{"formula": "β-iron monoboride", "case": "-0.8% biaxial strain parallel to (001)", "xc": "PBEsol", "largest B–ligand distance in the first coordination shell [angstrom]": 1.784, "lattice strain Δd/d0 of the (001) planes [%]": 0.659}
{"formula": "FeB-type manganese monoboride", "sg": "Pnma", "case": "at 3 GPa", "xc": "PBEsol", "largest B–ligand distance in the first coordination shell [angstrom]": 1.794, "relative volume variation [%]": -1.056}